According to r²SCAN, NiGe in Pnma (MnP-type structure, axes b < a < c, in tension along [100], other stresses relaxed) has a volume change at 1% tensile strain of 0.2 %, a volume change at 2.5% tensile strain of 0.5 %, a volume change at 5% tensile strain of 0.9 %, a volume change at 7.5% tensile strain of 1.2 %, a volume change at 10% tensile strain of 1.3 % and a volume change at 12.5% tensile strain of 1.5 %.
At the HSE06 on r²SCAN geometries level, orthorhombic Pmc2₁ MgZnO2 with Zr at 1.3×10²¹ cm⁻³ on 6.25% of Mg sites (ordered alloy, periodic array of neutral dopants, at the undoped r2SCAN lattice, no spin-orbit coupling) (remark: this method missed its lab check) shows a computed shift in bandgap energy from the undoped to the doped crystal (host-like band edges) of -0.279 eV.